Simulation summary

Formula  System  Theory  Remark  Result
hcp-Ru asymmetric 70° (10 $\bar{6}$ $\bar{4}$ 1)/(8 $\bar{6}$ $\bar{2}$ $\bar{9}$) grain boundary with F impurities  lowest configuration found in the search, areal density 7.94 solute atoms/nm²  LAK + Landauer transport  the same calculation in r2SCAN missed its lab check on pure metals' clean boundaries; the solute changed the boundary's structure; a lower structure may exist  specific resistance added to the clean boundary's 0.414 fΩ m²; specific resistance 1.18 fΩ m²; mean electron reflection probability (incident from the (10 -6 -4 1) grain) 62.8 %; mean electron reflection probability (incident from the (8 -6 -2 -9) grain) 67.3 %; Landauer conductance per area 0.5519 ×10¹⁵ S/m²
N impurity in a Σ5(001) twist boundary of FCC Cu  interstitial, 1.56 solute atoms/nm²  r²SCAN + Landauer transport  this method missed its lab check on pure metals' clean boundaries; may not be converged  specific resistance added to the clean boundary's 0.143 fΩ m²; specific resistance 0.301 fΩ m²; mean electron reflection probability 25.0 %; Landauer conductance per area 0.8299 ×10¹⁵ S/m²
O impurity at the bcc Mo Σ9 (114)[1$\bar{1}$0] symmetric tilt GB  interstitial, 4.75 solute atoms/nm²  PBEsol + Landauer transport  the same calculation in r2SCAN missed its lab check on pure metals' clean boundaries  specific resistance added to the clean boundary's 0.209 fΩ m²; specific resistance 1.05 fΩ m²; mean electron reflection probability 57.1 %; Landauer conductance per area 0.5434 ×10¹⁵ S/m²
silicon-containing Σ = 3 (111)[1$\bar{1}$0] symmetrical tilt (coherent twin) boundary in face-centred cubic Ir  solute in place of Ir, solute density per area 5.21 nm⁻²  PBEsol+SOC + Landauer transport  the same calculation in r2SCAN missed its lab check on pure metals' clean boundaries; may not be converged  specific resistance added to the clean boundary's 0.396 fΩ m²; specific resistance 0.534 fΩ m²; mean electron reflection probability 49.2 %; Landauer conductance per area 0.9228 ×10¹⁵ S/m²
substitutional Si on Ni sites at the Σ3 (111)[1$\bar{1}$0] STGB in CsCl-structured NiAl  solute concentration per unit boundary area: 7.04 nm⁻²  LAK + Landauer transport  the same calculation in r2SCAN missed its lab check on pure metals' clean boundaries; may not be converged  specific resistance added to the clean boundary's 1.12 fΩ m²; specific resistance 1.83 fΩ m²; mean electron reflection probability 66.4 %; Landauer conductance per area 0.3618 ×10¹⁵ S/m²
fcc Rh Σ11 (113)[1$\bar{1}$0] symmetric tilt GB with Mn at the boundary  solute in place of Rh, solute density per area 2.78 nm⁻²  LDA + Landauer transport  the same calculation in r2SCAN missed its lab check on pure metals' clean boundaries; what a magnetic solute adds depends strongly on the functional; may not be converged  specific resistance added to the clean boundary's 0.062 fΩ m²; specific resistance 0.263 fΩ m²; mean electron reflection probability 38.2 %; Landauer conductance per area 1.452 ×10¹⁵ S/m²
copper incorporated on ruthenium sites at the Σ9 symmetric tilt GB (plane (221), rotation axis [1$\bar{1}$0]) in CsCl-type RuAl  solute concentration per unit boundary area: 1.25 nm⁻²  LAK + Landauer transport  the same calculation in r2SCAN missed its lab check on pure metals' clean boundaries; may not be converged  specific resistance added to the clean boundary's 0.234 fΩ m²; specific resistance 1.13 fΩ m²; mean electron reflection probability 61.0 %; Landauer conductance per area 0.5374 ×10¹⁵ S/m²
Σ5 (210)[001] symmetric tilt grain boundary of Cu3Au-type Al$_3$Sc with substitutional Ni on Sc sites  solute concentration per unit boundary area: 0.89 nm⁻²  LAK + Landauer transport  the same calculation in r2SCAN missed its lab check on pure metals' clean boundaries; may not be converged  specific resistance added to the clean boundary's 0.31 fΩ m²; specific resistance 1.87 fΩ m²; mean electron reflection probability 51.8 %; Landauer conductance per area 0.2767 ×10¹⁵ S/m²